First-principles data

With r2SCAN+rVV10, we obtain for a surface Ti atom (bonded to 5 O, and to F of the adsorbate; 1.6 Å below the adsorbate-free surface's top heavy atom; one of 2 alike) beside reacted XeF2 (split into Xe (with no bond to the surface) and 2 × F (on Ti)) on hydroxylated (001) surface of anatase TiO2 with 4.7 terminal OH groups per nm² (θ = 0.78 nm⁻²) (remark: the real surface's full reconstruction is left out; other products may be lower) a shortest Ti-O bond distance of 1.76 Å, a largest bonded Ti–O distance of 2.39 Å and a d(Ti–F_ads) of 1.80 Å.
With harmonic transition-state theory on optB88-vdW//rev-vdW-DF2, we obtain for the reaction TaBr* → Ta* + Br* on Al-terminated Al3Ta(110) precovered with 17.9 Ta per nm² (1.4 nm² cell) (remark: the same calculation in rev-vdW-DF2 missed its lab check on clean surfaces' barriers) a log₁₀ of the forward rate constant k_f (s⁻¹) at 200 °C of 11.7, a log₁₀ of the forward rate constant k_f (s⁻¹) at 300 °C of 11.8, a log₁₀ of the forward rate constant k_f (s⁻¹) at 400 °C of 11.9 and a log10 of the reverse rate constant in s⁻¹ at 300 °C, per site at unit coverages of 9.2.
Calculations on a free-standing (-111) slab of monoclinic (P21/c) ZrO2 with 6 cation layers (1 Zr of the second cation layer replaced by Ba, with 1 O vacancy, per 44 Å² cell, no adsorbates) with r2SCAN+rVV10 (remark: not checked against measurements; the k-mesh can miss a band edge) yield an IP (surface near the dopants) of 6.44 eV, an IE (face away from the dopants) of 6.85 eV, an electron affinity χ on the dopant side of 2.79 eV, an electron affinity of the far surface of 3.20 eV and a calculated E_g (counting any surface states) of 3.65 eV.
With LAK with a full core hole on r2SCAN geometries, we obtain for an O atom (of a hydroxyl; neighbours Zn at 2.07 Å (which has 4 O), In at 2.27 Å (6 O), In at 2.37 Å (6 O); H at 0.970 Å; 0.97 Å from the defect) at interstitial H (charge +1; as a hydroxyl; nearest metals Zn at 2.4 Å, In at 2.7 Å, In at 2.7 Å, In at 2.8 Å and Zn at 2.9 Å) in amorphous mixed oxide of indium, gallium and zinc in the atomic proportions 2:1:2 (broadened by 1 eV, energy scale aligned to the experimental peak of ZnO) (remark: such values missed their lab check; a learned potential made the glass) an O K-edge absorption threshold (taken at a cross-section of 0.25 Mb) of 533.54 eV, an intensity-weighted mean energy of the O K-edge absorption (528–548 eV) of 538.77 eV, a photon energy of the 1st of 2 absorption maxima at the oxygen K edge of 535.2 eV and an O K-edge absorption peak energy (2nd of 2 peaks) of 539.6 eV.
With HSE06 on r2SCAN geometries, we obtain for an O atom (bonded to 3 Ga; 2.43 Å from the defect) at interstitial H (charge +1; as a hydroxyl; nearest metals Ga at 2.4 Å, Ga at 2.4 Å, Ga at 2.8 Å, Ga at 3.0 Å and Ga at 3.1 Å) in amorphous Ga-Zn oxide (Ga:Zn = 5:1) (remark: such values missed their lab check; a learned potential made the glass) a ¹⁷O quadrupole coupling constant (C_Q) of 4.54 MHz.
With LAK on r2SCAN geometries, we obtain for a Zn atom (bonded to 4 O; 3.84 Å from the defect) at interstitial H (charge -1; as a hydroxyl; nearest metals Zn at 2.4 Å, Zn at 2.4 Å, Zn at 2.4 Å, Zn at 2.4 Å and In at 2.5 Å) in indium zinc oxide (amorphous, 1 In per 2 Zn) (remark: such values missed their lab check; a learned potential made the glass; it may ionize in a larger cell; metals trap two of the electrons, and in HSE06 such forms are almost never as stable as charge +1) a zinc-67 quadrupolar coupling C_Q of -28.1 MHz.
Calculations on the formation of [Zr(C6H4NO2)(OH)(H2O)5]²⁺ from [Zr(OH)2(H2O)6]²⁺ and C6H5NO2 with release of 2 H2O in aqueous solution (ligand, in any protonation state: picolinate) with ωB97M-V/C-PCM//B3LYP-D4 with no outer waters (remark: not checked against measurements, and ωB97M-V/SMD's mean absolute error on binding constants is 9.3 log units) yield a log K at 25 °C of 7.2.
Calculations on V_O in a-In-Y-O (In:Y = 5:1) (site-averaged, E_F at the CBM, relative to ½O2) with DD-PBE0 (remark: a learned potential made the glass; not checked against measurements) yield a formation energy at charge +2 of 3.47 eV.